Computed values

Calculations on the neutral point defect V_Sr in Sr2FeAlO6 (space group P4/mmm) (40 atoms/cell) with PBEsol+DMFT yield a maximum long-time d-shell magnetic moment in the paramagnetic phase of 2.879 μB and a max. d-shell μ_inst of 3.150 μB. Calculations on Zr substituting for Sc (site 2 of 2) in Sc2CdSnO6 (space group R3) (1 in 8) with HSE (remark: doubtful: it includes the strain energy of another functional's geometry) yield a substitution energy of 1.6 eV.